Calculated properties

We ran PET-OMat-S (machine-learned potential) on LaFeSn3 (space group I4mm) and found that its stiffness matrix element C44 is 22.84 GPa, its Voigt-Reuss-Hill Poisson ratio ν_VRH is 0.302, its longitudinal wave speed c_L in a polycrystal is 3.814 km s⁻¹, its polycrystalline transverse sound velocity is 2.030 km s⁻¹ and its θ_D from elastic constants is 232.2 K. When NbRbCl6 (space group #166) is calculated with revPBE0+SOC (remark: doubtful: it relaxed to a cell whose proportions differ from the given one's by over 8%), the stiffness matrix element C44 is 1.96 GPa. When ordered CsCaAs0.5Sb0.5 (space group #99) is calculated with DFT (PBEsol), the stiffness matrix element C44 is 6.34 GPa, the Voigt-Reuss-Hill Poisson ratio ν_VRH is 0.275, the longitudinal wave speed c_L in a polycrystal is 2.941 km s⁻¹, the polycrystalline transverse sound velocity is 1.638 km s⁻¹ and the θ_D from elastic constants is 160.4 K. When RhNi3 (space group I4/mmm) is calculated with SevenNet-l3i5 (machine-learned potential), the stiffness matrix element C44 is 104.5 GPa, the Voigt-Reuss-Hill Poisson ratio ν_VRH is 0.348, the longitudinal wave speed c_L in a polycrystal is 5.809 km s⁻¹, the polycrystalline transverse sound velocity is 2.807 km s⁻¹ and the θ_D from elastic constants is 412.1 K. When Al2CuNi2 (space group #156) is calculated with EAM (force field), the stiffness matrix element C44 is 21.53 GPa, the Voigt-Reuss-Hill Poisson ratio ν_VRH is 0.413, the longitudinal wave speed c_L in a polycrystal is 4.883 km s⁻¹, the polycrystalline transverse sound velocity is 1.883 km s⁻¹ and the θ_D from elastic constants is 258.1 K. When Co9MnV2 (space group #123) is calculated with MACE-MPA-0 (machine-learned potential), the stiffness matrix element C44 is 140.1 GPa and the Voigt-Reuss-Hill Poisson ratio ν_VRH is 0.267. We ran PET-MAD-S 1.6 (machine-learned potential) on Mg2LaAs2 (space group P-3m1) and found that its stiffness matrix element C44 is 43.16 GPa, its Voigt-Reuss-Hill Poisson ratio ν_VRH is 0.257, its longitudinal wave speed c_L in a polycrystal is 4.809 km s⁻¹, its polycrystalline transverse sound velocity is 2.751 km s⁻¹ and its θ_D from elastic constants is 314.6 K. We ran PET-OMat-S (machine-learned potential) on ZnRu4Ti5 (space group #123) and found that its stiffness matrix element C44 is 85.24 GPa, its Voigt-Reuss-Hill Poisson ratio ν_VRH is 0.279, its longitudinal wave speed c_L in a polycrystal is 6.173 km s⁻¹, its polycrystalline transverse sound velocity is 3.419 km s⁻¹ and its θ_D from elastic constants is 461.7 K.